{"formula": "In2ScGaO6", "sg": "R3, No. 146", "xc": "revPBE", "remark": "doubtful: it includes the strain energy of another functional's geometry", "energy relative to the composition-weighted average of InScO3 and InGaO3 in their R3c forms [meV per atom]": 2.112}